First-principles data

| Formula | Space group | System | Method | Remark | Result |
|---|---|---|---|---|---|
| OH-terminated amorphous SiO2 (4.1 OH/nm²) | - | reaction O-H* + O-Mn(C5H5)* → (O)2Mn* + CpH (later ligand exchange; following O-H* + MnCp2 → O-Mn(C5H5)* + CpH; the grafted Mn is bonded to one O and one OH of the surface), 1.45 nm² cell | HSE06-D3(BJ)//r2SCAN+rVV10 | not checked against measurements; one patch of a glass that a learned potential made | ΔE_rxn (separated products) 1.37 eV; surface reaction energy excluding product desorption 0.15 eV; energy cost of desorbing the gaseous product from the surface 1.22 eV |
| adsorbed CH4 on the Si-terminated (111) surface of C54-phase TiSi2 at a CH3 precoverage of 10.3 nm⁻² | - | 1.36 nm² cell | r2SCAN+rVV10//rev-vdW-DF2 | the same calculation in rev-vdW-DF2 missed its lab check on clean surfaces; the surface itself rearranges; the layer rearranges into a lower form than its reference; the layer has a lower arrangement that the search missed; may include a further rebuilding of the surface | adsorption energy ΔE_ads (exothermic negative) -0.15 eV; adsorption energy relative to that on the clean surface (positive = destabilized) -0.02 eV |
| silicon (001)-2x1 passivated with chlorine except at the sites involved | - | reaction F* + H* → HF(g) (recombinative desorption) at the two atoms of one dimer (Si-F and Si-H), 2.36 nm² cell | r2SCAN+rVV10 | not checked against measurements | reaction energy to the separated products 3.24 eV; surface reaction energy before desorption of the gaseous product 2.71 eV; ΔE for desorption of the volatile product 0.53 eV |
| gas-phase insertion reaction of SiCl2 with Pt(CH3)2(CO)2 giving Pt(SiCl2CH3)(CH3)(CO)2 | - | - | transition-state theory with Eckart tunneling on PBE0-D3(BJ)//ωB97X-D3(BJ) | the same calculation in ωB97M-V missed its lab check on rates; overstated, as the saddle lies below the reactants; may be far slower at low pressure | log10 of the high-pressure-limit rate constant (cm³ molecule⁻¹ s⁻¹) at 100 °C -11.9; log10 of the high-pressure-limit rate constant (cm³ molecule⁻¹ s⁻¹) at 200 °C -12.7; log10 of the high-pressure-limit rate constant (cm³ molecule⁻¹ s⁻¹) at 300 °C -13.1; log10 of the high-pressure-limit rate constant (cm³ molecule⁻¹ s⁻¹) at 400 °C -13.4 |
| diamond(111) with 1 ML of H (one on each surface C atom) | - | band of the rock of CH3 bonded to N (the highest in wavenumber of 4 such; 3 modes per cell) at the reacting site after the step C-H* + Hf(NMe2)4 → C-Hf(NMe2)3* + HNMe2, 0.9 nm² cell | r2SCAN+rVV10 | the product may have lower forms | intensity-weighted centroid of the harmonic frequencies 1272 cm-1 |
| cleavage of hydrogen from surface-bound CH3CH2CHC, with CH3CHCHC and H both staying adsorbed, on Ni2Al3(10-11) terminated by aluminum | - | - | RPBE//rev-vdW-DF2 | - | activation energy from the adsorbed reactant 1.10 eV |
| V_O with added H near the a-HfO2/a-SiO2 interface | - | 5.5 Å into the amorphous HfO2 from interface 1 | HSE | one site in one model; not checked against measurements | energy to release H to an interstitial site 3.8 Å into amorphous HfO2, Fermi level at the CBM of amorphous HfO2 -1.02 eV |
| BN (boron nitride) | F-43m | manganese at the boron position, charge -1, spin 5/2, about Td symmetry, nucleus: B with 4 N at 1.50 to 1.59 Å, 2.6 Å from the atom with the most spin, mean of 12 alike | DD-PBE0 on HSE06 geometries | - | isotropic ¹¹B hyperfine coupling constant 2.25 MHz; dipolar hyperfine coupling T of ¹¹B (A∥ = a_iso + 2T) 1.26 MHz; C_Q(¹¹B) -0.58 MHz; site spin magnetisation (Voronoi-cell integration) 0.019 electrons |
| amorphous In-Ga oxide (In:Ga = 1:2) | - | O atom (bonded to 3 Ga; 2.74 Å from the defect) at an O vacancy holding one H (charge +1; as H on metal; the missing O was bonded to 1 In and 3 Ga; nearest metals Ga at 1.9 Å, Ga at 1.9 Å, Ga at 2.4 Å, In at 2.7 Å and Ga at 3.2 Å) | HSE06 on r2SCAN geometries | such values missed their lab check; a learned potential made the glass | ¹⁷O quadrupolar coupling constant C_Q 6.13 MHz |
| a-In-Zn-O (cation ratio In:Zn = 5:1) | - | In atom (bonded to 6 O; 2.62 Å from the defect) at an O vacancy holding two H (charge +2; as one H on metal and a hydroxyl; the missing O was bonded to 3 In; nearest metals In at 2.0 Å, In at 2.1 Å, In at 2.3 Å, Zn at 3.4 Å and In at 3.6 Å) | HSE06 on r2SCAN geometries | such values missed their lab check, which had only other elements; a learned potential made the glass | ¹¹⁵In quadrupolar coupling constant C_Q -267 MHz |
| WS2 (tungsten disulphide) | - | W recoil, 2H polytype, bonded to 6 S, 150-atom cell at 0 K, at r2SCAN+rVV10's lattice, kicked along [-1 0.73 0.27 -0.02], 55° from pointing at a bonded neighbour, on a line that passes 0.8 Å from the W atom 3.1 Å ahead, one trajectory after a recoil of 51.4 eV | RPBE on r2SCAN geometries | not checked against measurements | stored energy of the relaxed damage 13.36 eV |
| monoclinic hafnium dioxide | - | defect pair of niobium at the hafnium position and zirconium at the hafnium position, charge 0, spin 1/2, about C1 symmetry, nucleus: Hf with 7 O at 2.04 to 2.24 Å, 3.41 Å from the atom with the most spin | PBEsol on HSE06 geometries | - | site spin magnetisation (Voronoi-cell integration) 0.010 electrons |
| NbSi2 (niobium disilicide) | P6222 | yttrium at the silicon position | r²SCAN | not checked against measurements | dissolution energy of Y with elemental bulk Y and Si as reference states 2.86 eV |
| hydroxylated α-Al2O3(0001) with 15.3 bridging OH per nm² | - | reaction O-GaEt2* + H2O → O-GaEt(OH)* + C2H6 (co-reactant's ligand exchange; following O-H* + GaEt3 → O-GaEt2* + C2H6; the grafted Ga is bonded to one O and one OH of the surface), 1.37 nm² cell | r2SCAN+rVV10 | charges from the smooth valence density | net charge on the reacting Ga atom from Bader analysis of the transition state 1.60 e; net charge on the reacting C atom from Bader analysis of the transition state -0.41 e; net charge on the reacting O atom from Bader analysis of the transition state -1.28 e; net charge on the reacting H atom from Bader analysis of the transition state 0.43 e |
| InP (indium(III) phosphide) | - | defect pair of oxygen at the phosphorus position and a phosphorus-on-indium antisite defect, charge +1, C3v symmetry, local vibrational mode: the 3rd highest of 7 found about its light atoms | HSE06 at r2SCAN's lattice | further local modes may be missing | harmonic vibrational frequency (64-site supercell, single k-point) 384 cm-1 |
| aqueous cleavage of the Sn-O bond of Sn(OH)3-OIn(OH)2(H2O) (a cluster model of an oxide of In, Ga, Zn or Sn, such as IGZO or ITO) by acid hydrolysis with H3O⁺ | - | 3 further explicit waters, etchant at 1 mol/L, hydrolysis | PBE0-D3(BJ)/SMD//B3LYP-D4 | this method missed its lab check; includes the metal's uptake of water; the metal may hold too few waters; forms with a further bridge, which can be much lower, were left out | free energy of the pre-reaction complex with respect to the isolated reactants at 25 °C -104.2 kJ mol⁻¹; Gibbs energy of the transition state relative to the separated reactants (Sn-O breaking and H transfer, 25 °C) -56.1 kJ mol⁻¹; ΔG(separated reactants → product complex) at 25 °C -80.8 kJ mol⁻¹ |
| the reaction C2H2* → CHC* + H* on Al/Ir-terminated IrAl(110) precovered with 15.6 Al per nm² | - | 1.02 nm² cell | rev-vdW-DF2 | this method missed its lab check on clean surfaces' barriers | activation energy from the adsorbed reactant 1.75 eV; E_a of the reverse step, with the products adsorbed apart as the reference 0.86 eV; E_TS relative to the gas-phase reactant -0.40 eV; transition-state destabilisation relative to the clean surface, both energies referenced to the gas (positive = less stable) 0.68 eV |
| La-substituted polar orthorhombic ZrO2 with La on 6.25% of cation sites and 1.56% of the O sites vacant to compensate it | - | (111) film at +1% biaxial strain, one quasi-random Zr30La2O63 cell, uniform polarization reversal with oxygen crossing the cation planes, through Pbcm | r²SCAN | the same calculation in r2SCAN+rVV10 missed its lab check; real films switch at far lower fields | ideal coercive field from the steepest point of the switching energy profile, forward 15.8 MV/cm; ideal coercive field from the steepest point of the switching energy profile, backward 14.8 MV/cm |
| zinc-blende InSb | F-43m | Nb on In's site | r2SCAN+rVV10 with HSE06 band edges | a lower state may be missing; a charge may not be stable; this method missed its lab check | maximum stable charge state 1 e |
| amorphous multicomponent oxide with In, Ga and Zn cations in a mole ratio of 10:1:1 | - | O atom (bonded to 4 In; 3.37 Å from the defect) (the lower in coupling of 2 such) at an O vacancy (charge +2; the missing O was bonded to 2 In and 1 Zn; nearest metals In at 2.4 Å, Zn at 2.5 Å, In at 2.6 Å, In at 3.3 Å and In at 3.6 Å) | HSE06 on r2SCAN geometries | such values missed their lab check; a learned potential made the glass; the structure isn't a minimum in HSE06; includes a lasting rearrangement of the glass; the sign means little, as η is near 1 | ¹⁷O quadrupolar coupling constant C_Q 1.83 MHz |
| an O vacancy in amorphous In-Sn-Zn oxide (In:Sn:Zn = 1:1:1) | - | - | HSE06 (relaxed in HSE06) | a learned potential made the glass; not checked against measurements | σ over sites of the lowest single-hop barrier for vacancy migration, charge +2 0.32 eV |
| interstitial H near the interface of Si3N4 with GaN of either polarity | - | 3.7 Å into the GaN from interface 1, the Ga face, (0001), of GaN against Si3N4, bonded to 1 N at charge +1, bonded to 2 Ga at charge -1 | HSE | one site in one model; the H stays a proton, with its electrons on the stack's own atoms; its depth differs with its charge; this method missed its lab check | effective correlation energy U for defect charge q = 0 -0.88 eV |
| Ta2C (tantalum hemicarbide) | P-3m1 | bound B–vacancy pair, with the vacancy on the Ta site,, B next to 1 C and 4 Ta | r²SCAN | - | net Bader charge of boron -0.85 e; V_Bader(B) 12.7 Å³ |
| Al(CH3)F* → Al(CH3)* + F* on the Al-terminated D0₂₃ ZrAl3(110) surface | - | - | rev-vdW-DF2 | this method missed its lab check | activation energy from the adsorbed reactant 0.44 eV |